{"formula": "reduced-density amorphous InGaZnO4 (ρ = 4.75 g cm⁻³)", "case": "O atom (bonded to 2 In and 1 Ga; 3.94 Å from the defect) at an O vacancy holding one H (charge +1; as H on metal; the missing O was bonded to 3 In; nearest metals In at 2.2 Å, In at 2.2 Å, In at 3.0 Å, Zn at 3.2 Å and In at 3.7 Å)", "xc": "HSE06 on r2SCAN geometries", "remark": "such values missed their lab check; a learned potential made the glass", "quadrupole coupling C_Q of ¹⁷O [MHz]": 4.52}